{"formula": "Ca₂Mg₃Au₂Ga", "sg": "Cm", "case": "(010) surface, 4.4 Å thick", "xc": "DFT-r2SCAN", "mean nearest-neighbor separation [Å]": 2.718, "extent of the slab's atomic coordinates along the surface normal [Å]": 2.526, "shortest interatomic distance d_min [Å]": 2.582}